1. Pd2InTe3 in P-3m1, trigonal: r²SCAN+rVV10 interband ε2 (3 eV) 10, interband ε2 (5 eV) 4.8
2. Hf3Ru5B2 in P4/mbm, tetragonal: DFT-r2SCAN interband ε2 (0.5 eV) 38, interband ε2 (0.75 eV) 40, interband ε2 (1 eV) 21, interband ε2 (1.25 eV) 17, interband ε2 (1.5 eV) 13, interband ε2 (2 eV) 18
3. NiPdGe in P4/nmm, tetragonal: DFT-r2SCAN interband ε2 (3 eV) 13, interband ε2 (5 eV) 7.9
4. Ca3Zn2P4 in C2/m, monoclinic: DFT-r2SCAN interband ε2 (0.5 eV) 0.62, interband ε2 (0.75 eV) 0.50, interband ε2 (1 eV) 0.47, interband ε2 (1.25 eV) 0.82, interband ε2 (1.5 eV) 1.0, interband ε2 (2 eV) 2.1
5. Ba2Rh2Sn2N in C2/m, monoclinic: DFT-r2SCAN interband ε2 (3 eV) 8.9, interband ε2 (5 eV) 4.5
6. Y4AuZn3 in P4/mmm: DFT-r2SCAN interband ε2 (3 eV) 12, interband ε2 (5 eV) 4.9
7. Sc4Ni2RuGa in R-3m, rhombohedral: DFT-r2SCAN interband ε2 (3 eV) 12, interband ε2 (5 eV) 11
8. HfWMn2 in Fm-3m, cubic: DFT-r2SCAN interband ε2 (0.5 eV) 44, interband ε2 (0.75 eV) 37, interband ε2 (1 eV) 21, interband ε2 (1.25 eV) 21, interband ε2 (1.5 eV) 36, interband ε2 (2 eV) 41
9. Li2PaPd5 in I4/mmm, tetragonal: DFT-r2SCAN interband ε2 (0.5 eV) 23, interband ε2 (0.75 eV) 17, interband ε2 (1 eV) 22, interband ε2 (1.25 eV) 27, interband ε2 (1.5 eV) 25, interband ε2 (2 eV) 21
10. Hf2Ni2Cu in P4/mbm, tetragonal: DFT-r2SCAN interband ε2 (3 eV) 15, interband ε2 (5 eV) 8.9
11. Ta2SiH in I4/mcm, tetragonal: DFT-r2SCAN interband ε2 (0.5 eV) 35, interband ε2 (0.75 eV) 28, interband ε2 (1 eV) 27, interband ε2 (1.25 eV) 24, interband ε2 (1.5 eV) 22, interband ε2 (2 eV) 21
12. Zr6Rh5Pd in Immm, orthorhombic: DFT-r2SCAN interband ε2 (0.5 eV) 108, interband ε2 (0.75 eV) 38, interband ε2 (1 eV) 27, interband ε2 (1.25 eV) 21, interband ε2 (1.5 eV) 14, interband ε2 (2 eV) 8.3